According to CCSD(T)//ωB97X-D3(BJ), the gas-phase dissociative electron attachment e⁻ + GeH2Br2 → GeH2Br + Br⁻ (remark: not checked against measurements) has a thermochemical reaction threshold ΔE(0 K) of 0.16 eV.
According to DFT (r2SCAN), an O atom (bonded to 1 In and 2 Zn; 3.31 Å from the defect) at an O vacancy (charge +2; the missing O was bonded to 2 Ga and 2 Zn; nearest metals Zn at 2.1 Å, Ga at 2.3 Å, Ga at 2.4 Å, Zn at 2.4 Å and Ga at 2.9 Å) in InGaZnO4 in a low-density amorphous state at 5.53 g/cm³ (remark: not checked against measurements; a learned potential made the glass; without the cell's charged background, about 0.2 eV higher per unit of positive charge; with the core hole its sign may differ) has an initial-state oxygen 1s core-electron binding energy minus its mean value in the film without defects of -0.23 eV and an initial-state O 1s core-level shift (CLS) from the same atom's binding energy in the pristine structure of 0.90 eV.
At the r2SCAN on r2SCAN+rVV10 geometries level, a C atom (bonded to 3 H and N; one of 8 alike) of intact adsorbed Hf(NMe2)4 on clean Mo(110) surface (surface concentration Γ = 0.89 nm⁻²) shows a C Bader charge (ground state) of 0.36 e and a peak-to-peak variation of the initial-state carbon 1s shift among like atoms of 0.51 eV.
According to rev-vdW-DF2, an adlayer of OH on Al/Sc-terminated Al3Sc(111) (1.16 nm² cell) (remark: the surface itself rearranges) has a WF at 14.6 per nm² of 2.74 eV.
At the HSE06 on r2SCAN+rVV10 geometries level, an unsupported (111) nanosheet comprising 2 cationic layers of m-ZrO2 (P21/c) (O → 2 F substitution, 4 per 49 Å² on each side) (remark: not checked against measurements; the k-mesh can miss a band edge) shows an ionisation energy I (mean of top and bottom faces) of 11.09 eV, an E_vac − E_CBM averaged over both faces of 4.95 eV and a calculated band gap (counting any surface states) of 6.14 eV.
At the hybrid DFT (HSE06) level, monoclinic (P21/c) ZrO2 with Al on 6.25% of cation sites and F on 3.12% of anion sites (stress-free, Zr30Al2O62F2 SQS supercell, one configuration) (remark: not checked against measurements) shows a shortest lattice parameter of the pseudocubic cell of 5.136 Å, a median of the three pseudocubic lattice parameters of 5.151 Å and a length of the longest pseudocubic cell edge of 5.335 Å.
At the r2SCAN+rVV10 level, methoxo(methyl)bis(methylcyclopentadienyl)hafnium adsorbed on bare W(110) (1.13 nm² cell) (remark: crowded by its periodic images; the adsorbed molecule has a nearly broken bond) shows a shortest distance from the molecule's Hf to the surface's W of 2.89 Å, a shortest distance from the molecule's O to the surface's W of 2.11 Å, a shortest distance from the molecule's C to the surface's W of 2.30 Å, a percentage elongation of the most stretched Hf-C bond of the adsorbate of 54 % and a sum of the Bader net atomic charges over the adsorbed molecule of -0.93 e.
At the ωB97M-V/SMD//B3LYP-D4 with no outer waters level, [Zn(CH3O3S)(H2O)5]+ (solvent: water) (octahedral, singlet, ligand bound by 1 sulfuryl O; ligand, in any protonation state: methanesulfonate) shows a highest occupied MO energy of -10.612 eV, a lowest virtual orbital energy εL (possibly a diffuse state) of 0.390 eV, a continuum solvation energy of -373.4 kJ/mol and a dipole moment (origin at the center of mass) of 14.86 D.
At the ωB97M-V/SMD//B3LYP-D4 with no outer waters level, the aqueous species CeCl(H2O)7³⁺ (square antiprismatic, spin multiplicity 1) shows a partial charge on Ce from IAO population analysis of 1.45 e, a q_IAO(Cl ligand) of -0.29 e, a mean net charge per inner-sphere water molecule in the intrinsic atomic orbital basis of 0.26 e and a highest IAO charge on any H atom of 0.447 e.
According to PBE0-D3(BJ)//ωB97X-D3(BJ), the gas-phase ion-pair formation e⁻ + As(SiMe3)Cl2 → AsCl2⁻ + SiMe3⁺ + e⁻ (remark: not checked against measurements; a ground state's spin is unsure) has a thermochemical reaction threshold ΔE(0 K) of 7.27 eV.
At the ωB97M-V//PBE0-D3(BJ) level, the gas-phase reaction Mo(NtBu)2(Me-amd)2 → Mo(NtBu)2(Me-amd) + Me-amd (Me-amd: N,N'-dimethylacetamidinato) (remark: not checked against measurements) shows a bond dissociation enthalpy, ΔH_298 of 276.1 kJ/mol, a ΔrG (298 K, 1 bar) of 211 kJ/mol, a ΔrG (500 K, 1 bar) of 164 kJ/mol and a ΔrG (700 K, 1 bar) of 117 kJ/mol.
According to optB88-vdW//rev-vdW-DF2, adsorbed CH3NCH2 on Co/Si-terminated CoSi(100) (remark: the same calculation in rev-vdW-DF2 missed its lab check on binding energies) has a harmonic Gibbs free energy of adsorption at 10 Pa and 200 °C of -0.44 eV, a harmonic Gibbs free energy of adsorption at 10 Pa and 300 °C of -0.16 eV and a harmonic Gibbs free energy of adsorption at 10 Pa and 400 °C of 0.12 eV.
At the r2SCAN+rVV10 level, an unsupported (100) nanosheet comprising 2 cationic layers of m-Hf0.5Zr0.5O2 (P21/c) (alternating Hf and Zr planes, bare surfaces) (remark: this method missed its lab check) shows a percent change in the distance between cation planes 1 and 2 with respect to the bulk (counting inward from each surface and averaging the two) of -6.5 %.
According to r2SCAN+rVV10//rev-vdW-DF2, the decomposition of adsorbed MoO2 to adsorbed MoO and adsorbed O on the silicon-terminated (10-11) face of hexagonal MoSi2 (remark: this method puts whole depositions too far uphill) has a reaction energy E_rxn, non-interacting separate adsorbates of 0.33 eV.
According to HSE06 on r2SCAN geometries, the F-43m phase of GaAs with Si-for-As substitution at 6.25% of the As positions (doping level 1.4×10²¹ cm⁻³) (periodically doped with neutral impurities, r2SCAN cell parameters from before doping, excluding SOC) (remark: not checked against measurements) has a M_rms·V_cell for dopant scattering of holes (q = 0.78 Å⁻¹, states 0.29 eV from Ev) of 87 eV Å³.
According to DFT (r2SCAN), an In atom (bonded to 6 O; 2.82 Å from the defect) at interstitial H (charge -1; as a hydroxyl; nearest metals Zn at 2.5 Å, In at 2.6 Å, In at 2.7 Å, Zn at 2.8 Å and In at 2.8 Å) in amorphous indium zinc oxide with an atomic In:Zn ratio of 1:1 (remark: not checked against measurements; a learned potential made the glass; it may ionize in a larger cell; metals trap two of the electrons, and in HSE06 such forms are almost never as stable as charge +1; includes a lasting rearrangement of the glass; without the cell's charged background, about 0.2 eV higher per unit of positive charge; with the core hole its sign may differ) has an initial-state indium 1s core-electron binding energy minus its mean value in the film without defects of -0.03 eV and an initial-state In 1s core-level shift (CLS) from the same atom's binding energy in the pristine structure of -0.07 eV.
According to r2SCAN+rVV10 + spin-orbit coupling, the V_Mo–Vac_Te defect complex in free-standing monolayer 2H-MoTe2 (remark: such values missed their lab check) has a double acceptor level (1−/2−) above Ev of 1.29 eV, a double acceptor level (1−/2−) below Ec of -0.25 eV and a (-1/-2) charge transition level relative to the vacuum level of -3.65 eV.
According to ωB97M-V//r2SCAN+rVV10, an inhibitor layer of 1-hexyne (bound by BuCCH + OH* → C6H9* + H2O) on amorphous HfO2 with 6.7 OH/nm² (cell footprint 1.19 nm²) (remark: r2SCAN+rVV10 missed its lab check on layers' densities and losses; one patch of a glass that a learned potential made; the full layer is unfavourable at 200 °C and 100 Pa) has a stepwise reaction energy per added molecule for a coverage increase from 4.2 to 5 molecules/nm² of 0.84 eV and a stepwise reaction energy per added molecule for a coverage increase from 5 to 5.9 molecules/nm² of 0.97 eV.
According to DFT (r2SCAN), Si (Fd-3m) with In on 1.85% of the Si sites (9.2×10²⁰ cm⁻³) (periodic array of neutral dopants, at the undoped r2SCAN lattice, no spin-orbit coupling) (remark: the same calculation in HSE06 missed its lab check) has a calculated ΔEg on doping (host-like band edges) of -0.244 eV.
According to DFT (r2SCAN), an In atom (bonded to 5 O; 3.14 Å from the defect) at interstitial H (charge -1; as a hydroxyl; nearest metals Zn at 2.6 Å, In at 2.8 Å, In at 2.9 Å, In at 3.1 Å and In at 3.1 Å) in amorphous In-Ga-Zn oxide (In:Ga:Zn = 5:1:3) (remark: such values missed their lab check, which had only other elements; a learned potential made the glass; metals trap two of the electrons, and in HSE06 such forms are almost never as stable as charge +1; includes a lasting rearrangement of the glass) has a ¹¹⁵In NQCC (C_Q) of -186 MHz and a quadrupole asymmetry parameter η of 0.45.
According to HISS, a Si dangling bond back-bonded to three C atoms near the Al2O3/4H-SiC(0001) interface (0.9 Å into the 4H-SiC from interface 1, the Si face, (0001), of 4H-SiC against Al2O3, total charge +1, reaction: Si-H + H on an anion → bare Si + H2) (remark: one path at one site in one model; the H2 is bound to the site; a doubtful saddle; no saddle lies above both ends; the same calculation in HSE06 missed its lab check) has an energy of the transition state relative to the neutral dangling bond alone, H2 in the gas and a hole at the valence edge of 4H-SiC of -1.83 eV.
At the r2SCAN with HSE06 band edges level, silicon-site rhenium (Re(Si)) in 3C-carborundum (F-43m) (at the chemical-potential limit giving the lowest formation energy, Δμ(Re) = -0.13 eV, Δμ(Si) = -0.59 eV (elemental references)) (remark: an unsure finite-size correction; not checked against measurements) shows a formation energy in the +3 charge state with the Fermi level at the valence band maximum of 1.76 eV.
According to r2SCAN on r2SCAN+rVV10 geometries, a surface O atom (bonded to Si, and to W of the adsorbate; 0.1 Å above the adsorbate-free surface's top heavy atom) beside the adsorbed product of the step O-WF5* + BEt3 → O-WEtF4* + BEt2F (earlier: WF6 binds at O-H and loses F as HF) on α-cristobalite SiO2(101) with 4.9 single silanols per nm² (coverage 0.61 per nm²) (remark: the product may have lower forms) has an O Bader charge (ground state) of -1.28 e and a q_Bader(O) with the core hole (hole charge included) of -0.78 e.
According to ωB97M-V//ωB97X-D3(BJ), the gas-phase dissociative electron attachment e⁻ + SnMe3(dmae) → SnMe2(dmae)⁻ (rearranged) + CH3 (dmae: 2-dimethylaminoethoxo) (remark: not checked against measurements) has a thermochemical reaction threshold ΔE(0 K) of 1.06 eV.
At the ωB97M-V//ωB97X-D3(BJ) level, the H⁻ + InF⁺ ion-pair channel of gas-phase InHF under electron impact (remark: not checked against measurements) shows a thermochemical reaction threshold ΔE(0 K) of 9.96 eV.
According to r2SCAN+rVV10//rev-vdW-DF2, the dissociation of adsorbed NO into adsorbed N and O on Ru(10-15) (remark: the same calculation in rev-vdW-DF2 missed its lab check) has an intrinsic activation energy of the surface step, from the adsorbed reactant of 0.05 eV.
According to PBEsol + Boltzmann transport with a constant mean free path, cubic Lu3Ni6Si2 (Im-3m) (r2SCAN-relaxed structure) (remark: the same calculation in r2SCAN missed its lab check) has an apparent charge-carrier density from the modulus of the mean Hall constant at 295 K of 0.896 ×10²² cm⁻³ and a Hall mobility per nanometre of carrier mean free path (T = 295 K) of 1.67 cm²/Vs.
According to binary-encounter-Bethe (BEB) theory on Hartree-Fock orbitals with an ωB97M-V threshold, gaseous GaOCl (name: chlorooxogallium) (remark: not checked against measurements) has a maximum total electron ionization cross section σ_max of 7.42 Å² and an electron energy at the ionization cross section maximum of 80 eV.
At the r2SCAN ΔSCF on r2SCAN+rVV10 geometries level, a surface Ni atom (bonded to 6 Si, and to Ru of the adsorbate; 1.5 Å below the adsorbate-free surface's top heavy atom) beside reacted RuO4 (split into O3Ru (on Ni and Si) and O (on Si)) on clean NiSi(010) (Pnma setting, b the shortest axis) (surface concentration Γ = 0.89 nm⁻²) (remark: its lab check passed, but had no case like this; the thin slab distorts; the surface is metastable, as it has a lower form; its calibration, in a metal, may not carry over; other products may be lower) shows a Ni 2p3/2 core-level binding energy relative to EF (calibrated against one experimental peak) of 853.48 eV.
At the r2SCAN+rVV10//rev-vdW-DF2 level, the surface reaction CH3C_ads → CH2C_ads + H_ads on single-crystal Rh(111) (remark: the same calculation in rev-vdW-DF2 missed its lab check; the slab's lower magnetic state isn't used) shows an intrinsic activation energy of the surface step, from the adsorbed reactant of 0.82 eV.
At the r2SCAN-D4//PBE0-D3(BJ) level, the gas-phase reaction BMe2(iPr) → BHMe2 + propene (remark: not checked against measurements) shows a ΔH(298 K) of reaction of 123.9 kJ/mol.
According to DFT (r2SCAN), (Gd,Si):Hf0.5Zr0.5O2, tetragonal P42/nmc, 6.25% Gd plus 3.12% Si cation-site substitution with compensating vacancies on 1.56% of O sites (stress-free, Zr15Hf14Gd2SiO63 SQS supercell, one configuration) (remark: the same calculation in r2SCAN+rVV10 missed its lab check; the tetragonal cell has distorted in this method) has an energy relative to the polar orthorhombic Pca2_1 phase of -14.3 meV per formula unit.